Simulation summary

O-deficient, Ga-doped monoclinic Hf0.5Zr0.5O2 (P21/c), 6.25% of cation sites holding Ga and 1.56% of O sites empty for charge neutrality, epitaxially strained to the (001) plane of the polar phase at +3% biaxial strain, in its own lowest-energy orientation, single Hf15Zr15Ga2O63 SQS by r2SCAN+rVV10 (remark: not checked against measurements) -> shortest pseudocubic lattice parameter 5.087 Å, intermediate pseudo-cubic cell parameter 5.178 Å, longest cell edge in the pseudocubic setting 5.401 Å
charge-compensated Y-doped tetragonal Hf0.5Zr0.5O2 (P42/nmc) with Y on 6.25% of cation sites and vacancies on 1.56% of O sites, epitaxially strained to the (001) plane of the polar phase at -3% biaxial strain, in its own lowest-energy orientation, single Hf15Zr15Y2O63 SQS by DFT-PBEsol (remark: not checked against measurements) -> shortest pseudocubic lattice parameter 4.898 Å, intermediate pseudo-cubic cell parameter 5.096 Å, longest cell edge in the pseudocubic setting 5.205 Å
charge-compensated Dy-doped tetragonal HfO2 (P42/nmc) with Dy on 18.8% of cation sites and vacancies on 4.69% of O sites, zero stress, one Hf26Dy6O61 special quasirandom structure (SQS) by DFT (LDA) (remark: not checked against measurements; the tetragonal cell is distorted, and is tetragonal only on average; nearer to cubic than to tetragonal) -> shortest pseudocubic lattice parameter 5.060 Å, intermediate pseudo-cubic cell parameter 5.072 Å, longest cell edge in the pseudocubic setting 5.088 Å
O-deficient, Al-doped monoclinic Hf0.5Zr0.5O2 (P21/c), 6.25% of cation sites holding Al and 1.56% of O sites empty for charge neutrality, epitaxially strained to the (001) plane of the polar phase at -3% biaxial strain, in its own lowest-energy orientation, single Hf15Zr15Al2O63 SQS by DFT-r2SCAN (remark: not checked against measurements) -> shortest pseudocubic lattice parameter 4.879 Å, intermediate pseudo-cubic cell parameter 5.103 Å, longest cell edge in the pseudocubic setting 5.412 Å
antipolar orthorhombic (Pbca) Hf0.5Zr0.5O2, clamped to the polar phase's (001) plane at -3% biaxial strain, in its own lowest orientation, one quasi-random Hf16Zr16O64 cell by r2SCAN+rVV10 (remark: not checked against measurements) -> shortest pseudocubic lattice parameter 4.889 Å, intermediate pseudo-cubic cell parameter 5.093 Å, longest cell edge in the pseudocubic setting 5.282 Å
O-deficient, Pr-doped monoclinic HfO2 (P21/c), 12.5% of cation sites holding Pr and 3.12% of O sites empty for charge neutrality, zero stress, one Hf28Pr4O62 special quasirandom structure (SQS) by DFT-HSE06 (remark: not checked against measurements) -> shortest pseudocubic lattice parameter 5.197 Å, intermediate pseudo-cubic cell parameter 5.228 Å, longest cell edge in the pseudocubic setting 5.351 Å
tetragonal (P42/nmc) Hf0.5Zr0.5O2 with Ga on 6.25% of the cation sites, Sc on 6.25% of the cation sites and compensating vacancies on 3.12% of the O sites, stress-free, one quasi-random Hf14Zr14Ga2Sc2O62 cell by DFT-HSE06 (remark: not checked against measurements) -> shortest pseudocubic lattice parameter 5.068 Å, intermediate pseudo-cubic cell parameter 5.086 Å, longest cell edge in the pseudocubic setting 5.088 Å
charge-compensated La-doped tetragonal ZrO2 (P42/nmc) with La on 6.25% of cation sites and vacancies on 1.56% of O sites, epitaxially strained to the (111) plane of the polar phase at -1% biaxial strain, in its own lowest-energy orientation, single Zr30La2O63 SQS by DFT-PBEsol (remark: not checked against measurements) -> shortest pseudocubic lattice parameter 5.102 Å, intermediate pseudo-cubic cell parameter 5.104 Å, longest cell edge in the pseudocubic setting 5.207 Å
polar orthorhombic (Pca21) HfO2 with Ba on 3.12% of the cation sites and compensating vacancies on 1.56% of the O sites, clamped to the polar phase's (111) plane at -2% biaxial strain, in its own lowest orientation, one quasi-random Hf31BaO63 cell by DFT-PBEsol (remark: not checked against measurements) -> shortest pseudocubic lattice parameter 4.984 Å, intermediate pseudo-cubic cell parameter 5.032 Å, longest cell edge in the pseudocubic setting 5.203 Å
charge-compensated Ba-doped tetragonal Hf0.75Zr0.25O2 (P42/nmc) with Ba on 3.12% of cation sites and vacancies on 1.56% of O sites, zero stress, one Hf23Zr8BaO63 special quasirandom structure (SQS) by r2SCAN+rVV10 (remark: not checked against measurements; the tetragonal cell is distorted, and is tetragonal only on average) -> shortest pseudocubic lattice parameter 5.093 Å, intermediate pseudo-cubic cell parameter 5.114 Å, longest cell edge in the pseudocubic setting 5.134 Å
tetragonal (P42/nmc) Hf0.5Zr0.5O2 with Ge on 9.38% of the cation sites, stress-free, one quasi-random Zr15Hf14Ge3O64 cell by r2SCAN+rVV10 (remark: not checked against measurements) -> shortest pseudocubic lattice parameter 5.044 Å, intermediate pseudo-cubic cell parameter 5.047 Å, longest cell edge in the pseudocubic setting 5.220 Å
centrosymmetric orthorhombic (Pbcn) HfO2 with Gd dopants on 3.12% and Nb dopants on 3.12% of the metal sites, zero stress, one Hf30GdNbO64 special quasirandom structure (SQS) by r2SCAN+rVV10 (remark: not checked against measurements) -> shortest pseudocubic lattice parameter 4.918 Å, intermediate pseudo-cubic cell parameter 5.206 Å, longest cell edge in the pseudocubic setting 5.710 Å
tetragonal polymorph of Hf0.5Zr0.5O2 (P42/nmc) with 12.5% of its cation sites taken by Y and 12.5% by Ta, zero stress, one Hf12Zr12Y4Ta4O64 special quasirandom structure (SQS) by DFT (LDA) (remark: not checked against measurements) -> shortest pseudocubic lattice parameter 5.048 Å, intermediate pseudo-cubic cell parameter 5.060 Å, longest cell edge in the pseudocubic setting 5.110 Å
Ce-substituted Pbca Hf0.5Zr0.5O2 (antipolar orthorhombic), Ce/(all cations) = 6.25%, epitaxially strained to the (111) plane of the polar phase at +2% biaxial strain, in its own lowest-energy orientation, single Hf15Zr15Ce2O64 SQS by DFT-r2SCAN (remark: not checked against measurements) -> shortest pseudocubic lattice parameter 5.111 Å, intermediate pseudo-cubic cell parameter 5.141 Å, longest cell edge in the pseudocubic setting 5.312 Å
Y,F-codoped t-HfO2 (P42/nmc) with 3.12% Y on the cation sublattice and 1.56% F on the anion sublattice, zero stress, one Hf31YO63F special quasirandom structure (SQS) by DFT (LDA) (remark: not checked against measurements) -> shortest pseudocubic lattice parameter 5.014 Å, intermediate pseudo-cubic cell parameter 5.014 Å, longest cell edge in the pseudocubic setting 5.109 Å
tetragonal (P42/nmc) Hf0.5Zr0.5O2 with Al on 12.5% of the cation sites and compensating vacancies on 3.12% of the O sites, clamped to the polar phase's (111) plane at 0% biaxial strain, in its own lowest orientation, one quasi-random Hf14Zr14Al4O62 cell by DFT-PBEsol (remark: not checked against measurements; the tetragonal cell is distorted, and is tetragonal only on average) -> shortest pseudocubic lattice parameter 5.020 Å, intermediate pseudo-cubic cell parameter 5.056 Å, longest cell edge in the pseudocubic setting 5.157 Å
monoclinic (P21/c) Hf0.5Zr0.5O2 with Y on 3.12% and Sc on 3.12% of cation sites and compensating vacancies on 1.56% of O sites, zero stress, one Hf15Zr15YScO63 special quasirandom structure (SQS) by DFT (LDA) (remark: not checked against measurements) -> shortest pseudocubic lattice parameter 5.082 Å, intermediate pseudo-cubic cell parameter 5.165 Å, longest cell edge in the pseudocubic setting 5.229 Å
antipolar orthorhombic (Pbca) Hf0.5Zr0.5O2 with Lu on 6.25% of the cation sites and Ta on 6.25% of the cation sites, stress-free, one quasi-random Hf14Zr14Lu2Ta2O64 cell by DFT-r2SCAN (remark: not checked against measurements) -> shortest pseudocubic lattice parameter 5.027 Å, intermediate pseudo-cubic cell parameter 5.084 Å, longest cell edge in the pseudocubic setting 5.248 Å
monoclinic (P21/c) HfO2 with La on 12.5% and Ge on 6.25% of cation sites and compensating vacancies on 3.12% of O sites, zero stress, one Hf26La4Ge2O62 special quasirandom structure (SQS) by r2SCAN+rVV10 (remark: not checked against measurements; the monoclinic phase is strongly distorted) -> shortest pseudocubic lattice parameter 5.149 Å, intermediate pseudo-cubic cell parameter 5.166 Å, longest cell edge in the pseudocubic setting 5.354 Å
O-deficient, Mg-doped monoclinic Hf0.5Zr0.5O2 (P21/c), 3.12% of cation sites holding Mg and 1.56% of O sites empty for charge neutrality, epitaxially strained to the (111) plane of the polar phase at +3% biaxial strain, in its own lowest-energy orientation, single Zr16Hf15MgO63 SQS by DFT (LDA) (remark: not checked against measurements) -> shortest pseudocubic lattice parameter 4.934 Å, intermediate pseudo-cubic cell parameter 5.083 Å, longest cell edge in the pseudocubic setting 5.299 Å
monoclinic (P21/c) Hf0.5Zr0.5O2 with Ge on 6.25% of the cation sites, stress-free, one quasi-random Hf15Zr15Ge2O64 cell by DFT-HSE06 (remark: not checked against measurements) -> shortest pseudocubic lattice parameter 5.119 Å, intermediate pseudo-cubic cell parameter 5.135 Å, longest cell edge in the pseudocubic setting 5.339 Å
Ge-doped tetragonal Hf0.5Zr0.5O2 (P42/nmc) with 6.25% of the cation sites substituted, epitaxially strained to the (111) plane of the polar phase at -3% biaxial strain, in its own lowest-energy orientation, single Hf15Zr15Ge2O64 SQS by DFT-r2SCAN (remark: not checked against measurements; the tetragonal cell is distorted, and is tetragonal only on average) -> shortest pseudocubic lattice parameter 5.058 Å, intermediate pseudo-cubic cell parameter 5.066 Å, longest cell edge in the pseudocubic setting 5.300 Å
P42/nmc HfO2 containing 6.25 cation% Sn and non-compensating O vacancies on 1.56% of the O sublattice, zero stress, one Hf30Sn2O63 special quasirandom structure (SQS) by DFT-PBEsol (remark: not checked against measurements; the tetragonal cell is distorted, and is tetragonal only on average) -> shortest pseudocubic lattice parameter 5.061 Å, intermediate pseudo-cubic cell parameter 5.067 Å, longest cell edge in the pseudocubic setting 5.179 Å
O-deficient, Ga-doped monoclinic Hf0.75Zr0.25O2 (P21/c), 6.25% of cation sites holding Ga and 1.56% of O sites empty for charge neutrality, zero stress, one Hf23Zr7Ga2O63 special quasirandom structure (SQS) by r2SCAN+rVV10 (remark: not checked against measurements) -> shortest pseudocubic lattice parameter 5.105 Å, intermediate pseudo-cubic cell parameter 5.156 Å, longest cell edge in the pseudocubic setting 5.284 Å
charge-compensated La-doped tetragonal Hf0.5Zr0.5O2 (P42/nmc) with La on 12.5% of cation sites and vacancies on 3.12% of O sites, epitaxially strained to the (111) plane of the polar phase at +2% biaxial strain, in its own lowest-energy orientation, single Hf14Zr14La4O62 SQS by r2SCAN+rVV10 (remark: not checked against measurements; the tetragonal cell is distorted, and is tetragonal only on average) -> shortest pseudocubic lattice parameter 5.203 Å, intermediate pseudo-cubic cell parameter 5.206 Å, longest cell edge in the pseudocubic setting 5.211 Å
tetragonal (P42/nmc) HfO2 with Ce on 12.5% of the cation sites, with the dopants filling adjacent cation planes in turn, normal to the polar phase's c axis, stress-free, Hf28Ce4O64 cell by DFT-PBEsol (remark: the tetragonal cell is distorted, and is tetragonal only on average) -> shortest pseudocubic lattice parameter 5.119 Å, intermediate pseudo-cubic cell parameter 5.131 Å, longest cell edge in the pseudocubic setting 5.154 Å
P21/c monoclinic phase of HfO2 with Ti dopants occupying 12.5% of cation sites, epitaxially strained to the (111) plane of the polar phase at +2% biaxial strain, in its own lowest-energy orientation, single Hf28Ti4O64 SQS by DFT-r2SCAN (remark: not checked against measurements) -> shortest pseudocubic lattice parameter 4.913 Å, intermediate pseudo-cubic cell parameter 5.103 Å, longest cell edge in the pseudocubic setting 5.272 Å
(Al, Nb) co-doped monoclinic HfO2 (P21/c) with 3.12% Al and 3.12% Nb on the cation sites, zero stress, one Hf30AlNbO64 special quasirandom structure (SQS) by DFT-r2SCAN (remark: not checked against measurements) -> shortest pseudocubic lattice parameter 5.100 Å, intermediate pseudo-cubic cell parameter 5.154 Å, longest cell edge in the pseudocubic setting 5.296 Å
O-deficient, La-doped monoclinic ZrO2 (P21/c), 18.8% of cation sites holding La and 4.69% of O sites empty for charge neutrality, zero stress, one Zr26La6O61 special quasirandom structure (SQS) by DFT-HSE06 (remark: not checked against measurements) -> shortest pseudocubic lattice parameter 5.257 Å, intermediate pseudo-cubic cell parameter 5.292 Å, longest cell edge in the pseudocubic setting 5.387 Å
P21/c monoclinic phase of HfO2 with Si dopants occupying 3.12% of cation sites, zero stress, one Hf31SiO64 special quasirandom structure (SQS) by DFT-HSE06 (remark: not checked against measurements) -> shortest pseudocubic lattice parameter 5.115 Å, intermediate pseudo-cubic cell parameter 5.146 Å, longest cell edge in the pseudocubic setting 5.320 Å
tetragonal (P42/nmc) Hf0.75Zr0.25O2 with Sr on 3.12% of the cation sites and compensating vacancies on 1.56% of the O sites, stress-free, one quasi-random Hf23Zr8SrO63 cell by DFT-HSE06 (remark: not checked against measurements; the tetragonal cell is distorted, and is tetragonal only on average) -> shortest pseudocubic lattice parameter 5.104 Å, intermediate pseudo-cubic cell parameter 5.112 Å, longest cell edge in the pseudocubic setting 5.143 Å
Ca-doped polar orthorhombic ZrO2 (Pca2₁) with Ca on 3.12% of cation sites and charge-compensating vacancies on 1.56% of O sites, epitaxially strained to the (001) plane of the polar phase at -3% biaxial strain, in its own lowest-energy orientation, single Zr31CaO63 SQS by DFT-PBEsol (remark: not checked against measurements) -> shortest pseudocubic lattice parameter 4.903 Å, intermediate pseudo-cubic cell parameter 5.101 Å, longest cell edge in the pseudocubic setting 5.322 Å